Q: What does r²SCAN-D4//ωB97X-D3(BJ) give for the reactant complex of the gas-phase protolysis WCl5 + CH3CH2OH → W(CH3CH2O)Cl4 + HCl (doublet) (remark: not checked against measurements; strong spin-orbit coupling is left out)?
A: The enthalpy relative to the separated reactants at 298 K is -84.7 kJ/mol.

Task: estimate the r²SCAN-D4//ωB97X-D3(BJ) result for the reactant complex of the gas-phase protolysis SnCl4 + CH3CH(CH3)OH → Sn(CH3CH(CH3)O)Cl3 + HCl (singlet) (remark: not checked against measurements).
Answer: enthalpy relative to the separated reactants at 298 K -45.4 kJ/mol